DFT results

[r2SCAN+rVV10] single Mo adatom on monolayer h-BN under 3% of biaxial tension: distance to the nearest N atom (at its lowest site) = 2.95 Å, height above the clean surface's outermost atom (at its lowest site) = 2.93 Å, Bader charge (at its lowest site) = 0.07 e, magnitude of its Hirshfeld spin moment (at its lowest site) = 5.67 μB